DFT results

| Crystal | Space group | System | Method | Remark | Result |
|---|---|---|---|---|---|
| Cu(111)/RuAl(110) interface (fcc/CsCl structure) | - | listed from the bottom up, matched at 12:5 surface cells, strained by up to 1.9%, each crystal's close-packed rows turned from the last one's by 5° | DFT (PBEsol) | the same calculation in r2SCAN missed its lab check; an idealized interface | Cu/RuAl work of adhesion, Cu lower and RuAl upper 3.50 J/m2 |
| gaseous InMe2(NH3) | - | name: amminedimethylindium | ωB97X-D3(BJ) | - | Hirshfeld charge on In 0.26 e; Hirshfeld group charge of each methyl ligand -0.23 e; Hirshfeld charge of the ammine ligand 0.21 e; Hirshfeld spin population on the In atom 0.74; unpaired spin population on each methyl ligand from Hirshfeld analysis 0.12; spin population on the ammine ligand from Hirshfeld analysis 0.03 |
| short-circuited TaN(111)/ZnO(0001)/TaN(111) capacitor with a wurtzite film and Ta-terminated electrodes | - | 8 cation planes thick, rock-salt TaN strained to fit the film, single domain, at the interface that the polarization points away from | r2SCAN+rVV10 | not checked against measurements; an interface reacted | areal density of contacts between oxygen in the film and tantalum in the electrode 33.3 per nm²; minimum O(film)–Ta(electrode) interatomic distance d_min 2.14 angstrom; mean separation of film O and electrode Ta atoms in contact across the interface 2.15 angstrom |
| molybdenum (Mo) | Im-3m | pair of substitutional aluminum (replacing molybdenum) and interstitial nitrogen atoms, 108-site supercell | RPBE on rescaled r2SCAN geometries | not checked against measurements; the interaction reaches far, so further shells and periodic images may matter; only an order of magnitude, with no vibrational entropy | log10 of the equilibrium association constant K = [XY]/([X][Y]) in dilute solution at 100 °C (pair and free-solute concentrations per host atom) 8.3; log10 of the equilibrium association constant K = [XY]/([X][Y]) in dilute solution at 400 °C (pair and free-solute concentrations per host atom) 4.7 |
| bare Pt(111) | - | HfCl4 adsorbed on a full inhibitor layer of acetic acid (bound by AcOH → C2H3O2* + ½ H2; 7.2 per nm²), 1.67 nm² cell, gas at 10 Pa | transition-state theory on rev-vdW-DF2//r2SCAN+rVV10 | not checked against measurements; with estimated vibrations | log10(equilibrium coverage) of the molecularly adsorbed species at 250 °C, as a fraction of sites and with reactions neglected -10.8 |
| (334)[1-10] symmetric tilt GB in C11b-structure WSi₂ | - | - | PBEsol + Landauer transport | the same calculation in r2SCAN missed its lab check on pure metals' clean boundaries; sensitive to the cell, as the crystal has few channels | areal resistance 14.7 fΩ m²; 1 − T̄ (T̄ = mean electron transmission probability) 69.0 %; Landauer–Büttiker conductance per unit area 0.04705 ×10¹⁵ S/m² |
| solid Sb2Cl10 (SMILES [Cl][Sb-]1([Cl])([Cl])([Cl])[Cl+][Sb-]([Cl])([Cl])([Cl])([Cl])[Cl+]1) | - | molecular crystal, space group P21/c, 4 formula units per primitive cell | rev-vdW-DF2 | - | average Sb-Cl bond distance 2.443 angstrom; closest intermolecular Cl···Cl contact 3.44 angstrom; min. intermol. Sb-Cl dist. 4.31 angstrom |
| CH₃CH(CH₃)NCHCHN* → CH₃CH(CH₃)NCHCH* + N* on Ni/Si-terminated NiSi(111) | - | - | rev-vdW-DF2 | not checked against measurements | Δ_rE for separately adsorbed species -0.70 eV |
| gaseous Mn(OH)(CO)3 | - | name: tricarbonyl(hydroxo)manganese | B2GP-PLYP-D3(BJ)//ωB97X-D3(BJ) | not checked against measurements; the double hybrid and the other functionals disagree | IE_v 9.57 eV |
| reaction Rh(acac)(CO)2* + H* → Rh(CO)2* + Hacac* on Si-terminated MnP-type RhSi(011) (axes b < a < c) | - | Hacac: acetylacetone (enol), acac: acetylacetonate | rev-vdW-DF2 | this method puts whole depositions too far uphill | Δ_rE for separately adsorbed species -0.41 eV |
| SnO₂ (P42/mnm) at a substitutional Ge doping level of 8.6×10²⁰/cm³ (3.12% of Sn positions) | - | periodic array of neutral dopants, at the undoped r2SCAN lattice, no spin-orbit coupling | TASK on r2SCAN geometries | not checked against measurements | impurity scattering potential for electrons (rms matrix element times cell volume) at q = 0.66 Å⁻¹ and 1.28 eV from the conduction band edge 16 eV Å³ |
| Sr–Sr pair (neutral atoms, isolated) | - | lowest electronic state found, relative to the separate atoms | scalar-relativistic Hartree-Fock | not checked against measurements | pair potential V(r) at r = 3.5 Å 0.616 eV; pair potential V(r) at r = 3.75 Å 0.469 eV; pair potential V(r) at r = 4 Å 0.267 eV |
| CHCN* → CH* + CN* on Ni(111) | - | - | harmonic transition-state theory on RPBE//rev-vdW-DF2 | - | log10 of the forward rate coefficient in s⁻¹ at 200 °C 5.4; log10 of the forward rate coefficient in s⁻¹ at 300 °C 6.7; log10 of the forward rate coefficient in s⁻¹ at 400 °C 7.7; log₁₀(k_−1/s⁻¹), reverse step, per site with θ = 1 for each reacting adsorbate, T = 300 °C 4.7 |
| CuAu-I ordered InGaAs2 | P-4m2 | Cr migration by the interstitial mechanism, an ordered alloy, path: the lowest for long-range travel within one plane, charge +1 | DFT (PBEsol) | a rival form or path lies close; not checked against measurements | migration volume (positive if pressure raises the barrier) 5.3 Å³; slope of migration energy vs. tensile biaxial strain in the (001) plane -25 meV/%; lowest slope of migration energy versus tensile strain among orientations, uniaxial stress along [100] (tetragonal axes) -21 meV/%; (∂E_m/∂ε)_max over orientations, uniaxial stress along [100] in the tetragonal setting, tension positive -2 meV/% |
| gaseous POBr⁻ | - | doublet, anion of: bromooxophosphorus | ωB97X-D3(BJ) | - | P-O internuclear distance 1.505 angstrom; P-Br internuclear distance 2.460 angstrom; Br–P–O angle 108 ° |
| Σ25 (710)[001] symmetric tilt grain boundary in bcc Ta | - | - | r2SCAN meta-GGA | - | shortest Ta-Ta contact 2.63 angstrom |
| H_i in low-density a-InGaZnO₄ (ρ = 5.53 g/cm³) | - | mean over sites, Fermi level at the conduction band minimum, against ½H2 | HSE06 hybrid DFT | a learned potential made the glass; not checked against measurements; some of its traps are shallow in r2SCAN, and may ionise in a larger cell | E_f (q = -1) 0.32 eV |
| GaN(0001), with three Cl for every four top Ga atoms | - | etch step *GaCl + *N + HF(g) + HF(g) → *GaCl-F + *N-H + HF(g) (HF splitting its H-F bond over GaCl and N, with a second HF as the proton's relay), at a site where one N atom starts bonded to Ga at 1.93, Ga at 1.94, Ga at 1.95, Ga at 1.98 Å, 1.05 nm² cell | r2SCAN+rVV10 | not checked against measurements; a higher saddle may lie on the way; other bonds change too; the polar slab has an unscreened field; the saddle covers only a later part of the step | barrier height measured from the adsorbed state 1.86 eV; transition-state energy vs. reactants at infinite separation 0.66 eV; highest overall barrier between any state and a later state, with the desorption step counted 1.86 eV |
| 4H-silicon carbide | - | nearest-neighbor P_{Si}–Cᵢ pair, 4H polytype, charge 0, Cs symmetry, atom: the defect's C, with 1 C, 1 P and 3 Si as neighbours | r2SCAN meta-GGA | - | largest eigenvalue of the on-site force-constant matrix (all other atoms held fixed) 65.7 eV/Å²; second-largest eigenvalue of the single-atom Hessian (all other atoms frozen) 26.3 eV/Å²; on-site force constant along the softest direction (all other atoms fixed) 6.30 eV/Å² |
| clean (0001) surface of ruthenium | - | reaction Hf(NMe2)4 → C8H23HfN4* + H* (by C-H scission; Hf(NMe2)4 = tetrakis(dimethylamido)hafnium) at a full inhibitor layer of C6H6 (bound by C6H6 → C6H6*; 2.5 per nm²), 1.57 nm² cell | r2SCAN+rVV10 | not checked against measurements; includes a rearrangement of the surface; the inhibitors move aside, over an unknown barrier | E_TS − E(separated reactants) 0.95 eV; barrier height measured from the adsorbed state 1.81 eV; ΔE_TS = E_TS(with inhibitor) − E_TS(without inhibitor), best site on each surface 4.53 eV; energy change of reaction from isolated reactants to adsorbed products -0.10 eV |
| gaseous AlMe(SH) | - | name: methyl(sulfanyl)aluminium | binary-encounter-Bethe (BEB) theory on Hartree-Fock orbitals with an ωB97M-V threshold | not checked against measurements | σ_ion (total, electron impact, 8 eV) 0.132 Å²; σ_ion (total, electron impact, 10 eV) 0.571 Å²; σ_ion (total, electron impact, 12 eV) 1.34 Å²; σ_ion (total, electron impact, 15 eV) 2.78 Å²; σ_ion (total, electron impact, 20 eV) 5.47 Å²; σ_ion (total, electron impact, 30 eV) 8.57 Å² |
| Re on W's site in free-standing monolayer 2H-WSe2 | - | - | r2SCAN+rVV10 | not checked against measurements | E_form (neutral, hcp Re and bcc W references) 1.55 eV |
| the gas-phase dissociation Hf(OH)2 → Hf(OH) + OH | - | - | PBE0-D3(BJ)//ωB97X-D3(BJ) | not checked against measurements | bond cleavage energy at 0 K 5.46 eV |
| Si–Br bond-breaking reaction in water between HF and the Si(SiH₃)₃–Br cluster model of halogen-etched Si | - | no further explicit waters, etchant at 1 mol/L, direct path with no adduct | DLPNO-CCSD(T)/CBS//B3LYP-D4 plus ωB97M-V/SMD solvation | this method missed its lab check; the change with temperature is unreliable | lg(k/s⁻¹) per bond from Eyring theory at 80 °C and c(etchant) = 1 mol/L -12.3 |